First-principles data

crystal; space group; method; shear modulus [GPa]; Young's modulus [GPa]
Hf3Ni3Sb4; I-43d; DFT (PBEsol); 75; 191